First-principles data

Within r2SCAN with independent particles and HSE06's gap, at 589 nm, Br₉MgRb₃Ti in P3m1 is found to have a birefringence at 589 nm (if below the direct band gap) of 0.037 and a n at 589 nm (for ħω < direct Eg) of 2.09.
molybdenum dichloride dioxide in Cmc2₁ was studied in r2SCAN with independent particles and HSE06's gap, at 589 nm, where its birefringence at 589 nm (if below the direct band gap) equals 0.407 and its n at 589 nm (for ħω < direct Eg) equals 2.25.
Br₄Cl₂H₈Mg₂O₈Zn₃ in P1̄ was studied in r2SCAN+rVV10 with independent particles and HSE06's gap, at 589 nm, where its birefringence at 589 nm (if below the direct band gap) equals 1.117.
O₄Pb₃Zn in P2₁3 was studied in r2SCAN with independent particles and HSE06's gap, at 589 nm, where its birefringence at 589 nm (if below the direct band gap) equals 0.000 and its n at 589 nm (for ħω < direct Eg) equals 2.27.
Within r2SCAN with independent particles and HSE06's gap, at 589 nm, TiO2 in Pbcn is found to have a birefringence at 589 nm (if below the direct band gap) of 0.108 and a n at 589 nm (for ħω < direct Eg) of 2.54.
Within r2SCAN with independent particles and HSE06's gap, at 589 nm, La2ZnO4 in Pnma is found to have a birefringence at 589 nm (if below the direct band gap) of 0.025 and a n at 589 nm (for ħω < direct Eg) of 1.95.
Ag2MgO4 in I41/a was studied in r2SCAN with independent particles and HSE06's gap, at 589 nm, where its birefringence at 589 nm (if below the direct band gap) equals 0.368 and its n at 589 nm (for ħω < direct Eg) equals 3.18.
Within r2SCAN with independent particles and HSE06's gap, at 589 nm, copper(I) phosphate in P3̄m1 is found to have a birefringence at 589 nm (if below the direct band gap) of 0.031 and a n at 589 nm (for ħω < direct Eg) of 2.31.
Within r2SCAN with independent particles and HSE06's gap, at 589 nm, BrF₂GeH₄SiY in P2/m is found to have a birefringence at 589 nm (if below the direct band gap) of 0.370 and a n at 589 nm (for ħω < direct Eg) of 1.91.
Within r2SCAN with independent particles and HSE06's gap, at 589 nm, HfO₆Sn₂Ti in R3 is found to have a birefringence at 589 nm (if below the direct band gap) of 0.105 and a n at 589 nm (for ħω < direct Eg) of 2.12.
Within r2SCAN with independent particles and HSE06's gap, at 589 nm, Cu₁₂O₁₆Si₅ in I23 is found to have a birefringence at 589 nm (if below the direct band gap) of 0.000 and a n at 589 nm (for ħω < direct Eg) of 1.77.
rocksalt magnesium selenide in Fm3̄m was studied in r2SCAN with independent particles and G0W0's gap, at 589 nm, where its birefringence at 589 nm (if below the direct band gap) equals 0.000 and its n at 589 nm (for ħω < direct Eg) equals 2.41.